Computed values

- bare (0001) face of ruthenium, reaction Ru(tmm)(CO)3 → C7H5O3Ru* + H* (by C-H scission; Ru(tmm)(CO)3 = tricarbonyl(trimethylenemethane)ruthenium) at a full inhibitor layer of isopropanol (bound by iPrOH → C3H7O* + ½ H2; 3.8 per nm²), 1.57 nm² supercell: r²SCAN+rVV10 net Bader charge of the reacting C atom at the TS -0.39 e, net Bader charge of the reacting H atom at the TS -0.03 e